Computed values

BEEF-vdW on rev-vdW-DF2 geometries gives an ordered monolayer of the alcohol C8H18O (R-OH → RO* + H*, R = octyl, H* on a surface anion) on clean RuO<sub>2</sub>(110) surface (3.4 molecules/nm², 2 per cell) (remark: not checked against measurements; r2SCAN+rVV10's magnetism here may be an artefact; without spin, though the layer may be magnetic) an energy of reaction per attached molecule starting from the unfunctionalised substrate and the gas (negative if downhill) of -1.79 eV. LC-ωPBE-D3(BJ)/SMD//B3LYP-D4 predicts that splitting of Si(CH<sub>3</sub>)(OH)<sub>2</sub>–OSiH<sub>3</sub> (a cluster mimicking low-k organosilica) at the Si–O bond by HF under aqueous conditions (6 additional explicit waters, etchant concentration 1 mol/L, associative mechanism, alternative to the lowest-energy path located) (remark: this method missed its lab check) has an effective activation Gibbs energy at 25 °C (maximum rise above the lowest preceding minimum, reactants included) of 65.2 kJ mol⁻¹. r²SCAN+rVV10 predicts that one Cd atom on free-standing monolayer 1T-TiS2 with two S vacancies, one in each face and as close as they can be (where it lands) has an atoms-in-molecules (AIM) charge on Cd of 0.23 e and a minimum Cd–Ti distance of 3.01 Å. harmonic transition-state theory on RPBE//rev-vdW-DF2 gives the reaction SiI2CH2CHCH2* → CH2CHCH2* + SiI2* on Ni/Si-terminated NiSi(010) (axes b < a < c) (remark: further bonds break past the saddle) a log10(k<sub>1</sub>/s⁻¹), forward step, T = 200 °C of -1.6, a log10(k<sub>1</sub>/s⁻¹), forward step, T = 300 °C of 1.2, a log10(k<sub>1</sub>/s⁻¹), forward step, T = 400 °C of 3.1 and a log10 of the reverse reaction rate per site in s⁻¹ at unit coverages and 300 °C of 0.7.